Computed values

According to PBEsol, Rb2AcYTe3S (Pm) has a mean clamped-ion dielectric constant of 5.969 and a static refractive index n(0) averaged over directions of 2.443.